RPBE+D4 gives interstitial B at the coincidence interface of Si-terminated CoSi2(111) with two sheets of graphene (1.10 nm² per solute atom, 3:7 coincidence of surface unit cells, 10.9° in-plane rotation, strain in graphene of 0.1% and 0.1%) (remark: not checked against measurements; an idealized interface, with no sites tried inside the graphene) a most negative segregation energy from an interstitial site in bulk CoSi2 (negative if segregation is favoured) of -1.74 eV. r2SCAN+rVV10 predicts that non-polar orthorhombic (Pbcn) HfO2 with Si on 6.25% of the cation sites, with the dopants filling adjacent cation planes in turn, normal to the polar phase's b axis (relaxed lattice, Hf30Si2O64 simulation cell) has a unit-cell volume per cation site of 35.36 Å3.